Computed values

At the DFT-LDA level, orthorhombic Pca2_1 Hf0.5Zr0.5O2 with Al and Gd on 3.12% and 3.12% of the cation sites and compensating V_O on 1.56% of the O sites (unstressed, one Hf15Zr15AlGdO63 SQS, uniform polarization inversion, polar → tetragonal → reversed polar) (remark: not checked against measurements) shows a switching barrier of 34.7 meV per formula unit, an energy of the reversed state relative to the start, with the dopants left in place of 7.6 meV per formula unit and a spontaneous polarization (half the charge switched along c) of 50.2 μC/cm². At the DFT-LDA level, O-deficient orthorhombic Pca2_1 HfO2 with uncompensated vacancies on 3.12% of the O sites ((001) film at +2% biaxial strain, Hf32O62 cell, lowest unconstrained path found for polarization reversal in 32 formula units) (remark: not checked against measurements; the path passes a structure below both polar states; the saddle is unconfirmed; its saddle is one of uniform reversal; a path that begins at a vacancy wasn't tried) shows a switching barrier of 39.4 meV per formula unit. At the r²SCAN+rVV10 level, polar orthorhombic (Pca21) Hf0.75Zr0.25O2 with Ge on 6.25% of the cation sites (stress-free, one quasi-random Hf23Zr7Ge2O64 cell, uniform polarization reversal with the polar and spacer layers swapping roles) (remark: not checked against measurements; another path to the same state is lower) shows a switching barrier of 45.7 meV per formula unit. According to HSE06 on r²SCAN+rVV10 geometries, Ca-doped wurtzite ZnO with Ca on 25% of cation sites (film orientation (0001), biaxial strain -3%, one Zn36Ca12O48 SQS, switching path: uniform, via layered hexagonal) (remark: not checked against measurements) has a switching barrier of 286.7 meV per formula unit. According to r²SCAN+rVV10, polar orthorhombic (Pca21) Hf0.5Zr0.5O2 with Mg on 3.12% of the cation sites and compensating vacancies on 1.56% of the O sites ((001) film, equibiaxial strain +3%, one SQS realization (Zr16Hf15MgO63), lowest unconstrained path found for polarization switching in 32 f.u.) (remark: not checked against measurements; the path passes a structure below both polar states; its saddle is one of uniform reversal) has a switching barrier of 7.4 meV per formula unit. According to r²SCAN+rVV10, wurtzite AlN co-doped with Zn (16.7% of cation sites) and Zr (16.7% of cation sites) ((0001) film, equibiaxial strain -1%, one SQS realization (Al32Zn8Zr8N48), lowest unconstrained path found for polarization switching in 48 f.u.) (remark: not checked against measurements) has a switching barrier of 75.6 meV per formula unit. According to HSE06 on r²SCAN+rVV10 geometries, wurtzite AlN:Hf with 6.25% cation-site substitution and 2.08% of cation sites vacant for charge compensation (film orientation (0001), biaxial strain -2%, one Al44Hf3N48 SQS, switching path: uniform, via layered hexagonal) (remark: not checked against measurements) has a switching barrier of 495.6 meV per formula unit. At the DFT-LDA level, polar orthorhombic (Pca21) Hf0.5Zr0.5O2 with Sr on 3.12% of the cation sites and compensating vacancies on 1.56% of the O sites (-1% biaxially strained (111) film, disorder represented by a single Zr16Hf15SrO63 SQS, concerted polarization flip, polar and spacer layers exchanging roles) (remark: not checked against measurements) shows a switching barrier of 53.4 meV per formula unit, an energy of the reversed state relative to the start, with the dopants left in place of 28.1 meV per formula unit and a spontaneous polarization (half the charge switched along c) of 53.2 μC/cm².